crystal, symmetry, case, functional, remark, result
IrMn7, Fm-3m, -1% uniaxial strain along [001], DFT-r2SCAN, doubtful, strain-induced change in total energy 0.036 meV/atom; longitudinal stress in uniaxial tension (+) or compression (−) -0.004 GPa
PtIn2GeO6, R3, "uniaxial strain ∥ [0001]: +3.6%, transverse dimensions constant", r²SCAN+D3(BJ), -, strain-induced change in total energy 9.640 meV/atom; longitudinal stress in uniaxial tension (+) or compression (−) 7.218 GPa
BaMgAg2V2O8, P-3, -0.8% uniaxial strain along [0001], DFT-PBEsol, -, strain-induced change in total energy 0.374 meV/atom; longitudinal stress in uniaxial tension (+) or compression (−) -0.705 GPa
PbSnMgTe3, Imm2, +1% biaxial strain in the (100) plane, vdW-DF2, -, strain-induced change in total energy 1.265 meV/atom; avg. in-plane stress (+ = tension) 0.560 GPa